Calculated properties

hexagonal Sc3NiAl3Si2 in P-62m was studied in PBEsol, where its volume equals 16.2 Å³ per atom.
rhombohedral LaPdAs2 in R-3m was studied in r2SCAN (remark: doubtful: it relaxed to a cell whose proportions differ from the given one's by over 8%), where its volume equals 21.6 Å³ per atom.
rhombohedral BeCd3S2Se2 in R3m was studied in r2SCAN, where its volume equals 24.1 Å³ per atom.
Within PBEsol, tetragonal AgYPd2 in P4/mmm is found to have a volume of 17.9 Å³ per atom.